DFT results

compound, system, theory, remark, stable charge with the Fermi level at the VBM of amorphous In2O3 [e], stable charge with the Fermi level at the CBM of amorphous In2O3 [e]
interstitial O atom in the vicinity of the a-HfO2/a-In2O3 interface, "2.9 Å into the amorphous In2O3 from interface 2, bonded to 1 Hf + 2 In at charge +1, bonded to 4 In at charge -2", HISS, one site in one model; shallow levels aren't counted; a stable charge may be missing; the defect moves or rebonds away from this site; a charge may be bound only by the small cell, 1, -2